Within MACE-MPA-0 (machine-learned potential), RbCu₂VS₄ [Ama2, no. 40] (under +2.25% shear between [100] and [010]) is found to have a softest optical mode frequency at q = 0 (negative if unstable) of 37.95 cm⁻¹.
Within PBEsol, PdPtSi2 [Pmn21] is found to have a softest optical mode frequency at q = 0 (negative if unstable) of 60.38 cm⁻¹, an electron-phonon coupling strength λ of 0.327 and a conduction-electron mean free path at 300 K of 9.578 nm.
Within PET-OMAD-S (machine-learned potential), LaPd₂Al [R3̄m, no. 166] is found to have a modulus of rigidity (Hill average) of 20.63 GPa, an aggregate Young's modulus Y (VRH) of 56.98 GPa, a C11 of 124.0 GPa, a C12 of 64.72 GPa, a C13 of 62.77 GPa and a C33 of 97.18 GPa.
Within PET-MAD-S 1.6 (machine-learned potential), CuInAl3GaO8 [R3m] (-0.5% biaxial strain in the (0001) plane) is found to have an E_strain of 0.492 meV/atom and an average in-plane stress (tensile positive) of -1.593 GPa.
Within rev-vdW-DF2, Cd₃Hg₃Se₂Te₂S₂ [Cm, no. 8] (remark: doubtful: it includes the strain energy of another functional's geometry) is found to have an enthalpy of mixing ΔH_mix from the Cm end members Cd₃Hg₃Se₂Te₄ and Cd₃Hg₃Se₂S₄ of 9.991 meV/atom.
K₃MgZnBiO₆ [C2, no. 5] was studied in HSE06, where its atomic volume equals 14 Å3/atom.
Within PBEsol, ZnAl₂GeO₆ [R3, no. 146] (lattice fixed to that of ZnAl₂SnO₆) is found to have an εs of 16.
CaAgSiGe2 [I4mm] was studied in AM05, where its formation energy from the elements equals -0.3 eV per atom.
alpha-Sn was studied in HSE03, where its electronic DOS in a window of about ±0.2 eV centered on the Fermi energy equals 0.016 states/eV per atom.
Within PBEsol, Pd₂Ni [I4/mmm, no. 139] (+3% [001] uniaxial strain) is found to have an electronic DOS in a window of about ±0.2 eV centered on the Fermi energy of 1.566 states/eV per atom, an average band velocity magnitude at EF of 2.872 10⁵ m/s, a DOS spin polarization near EF of -70.26 %, a maximum local spin moment of 0.860 μ_B, an E_strain of 4.191 meV/atom and a stress along the uniaxial loading direction (positive for tension) of 3.438 GPa.
BaPbGe₂O₆ [Fm3̄m, no. 225] was studied in MACE-MPA-0 (machine-learned potential), where its formation energy from the elements equals -1.8 eV per atom.
ScSbSeTe2 [C2/m] was studied in M05-2X, where its theoretical minimum direct band gap equals 3.683 eV.
Rb₄HClBr₂ [P2/m, no. 10] was studied in CHGNet 0.3.0+D3(BJ) (machine-learned potential), where its softest optical mode frequency at q = 0 (negative if unstable) equals 35.49 cm⁻¹.
BaYAgS₂Se [Cmcm, no. 63] was studied in PBEsol (remark: without LO-TO splitting), where its top zone-centre optical mode equals 273 cm⁻¹.
AgCu [P63/mmc] (on the lattice of SnCu) was studied in r2SCAN (remark: without LO-TO splitting), where its top zone-centre optical mode equals 202 cm⁻¹.
NaAsSe₂ [R3̄m, no. 166] was studied in PET-OMat-S (machine-learned potential), where its bulk modulus K equals 40 GPa.